| Compound | Symmetry | Functional | Electron density-of-states effective mass [m_e] | CB effective density of states at room temperature [cm^-3] | Spacing of the two lowest CBs [eV] | Hole mass [m_e] | Valence band DOS mass [m_e] | Effective DOS N_v (T = 300 K) [cm^-3] |
|---|---|---|---|---|---|---|---|---|
| Ag2MoO4 | Cm | r2SCAN | 0.97 | 2.4e+19 | 0.81 | 3.7 | 6.9 | 4.6e+20 |